Simulation summary

With rev-vdW-DF2, we obtain for t-HfO2 (under biaxial strain of +3% in the (001) plane) an E_strained − E_unstrained of 35.62 meV atom⁻¹ and an average in-plane stress (tensile positive) of 16.69 GPa.
With DFT (PBEsol), we obtain for AsGa2In2P2Sb in Pm (Pm site ordering, fraction of unlike pairs = 46%) an atomic volume of 25 A^3/atom.